| formula | symmetry | theory | result |
|---|---|---|---|
| CsCl-type InLa | Pm-3m | PBEsol | net magnetic moment 0.0 μB per atom |
| Pd4Ti3 | I4/mmm | r2SCAN | bulk modulus 169 GPa |
| La2N | R-3m | PBEsol | theoretical band gap 0.0 eV |
| AlGaP2 | P-4m2 | r²SCAN+rVV10 | net magnetic moment 0.0 μB per atom |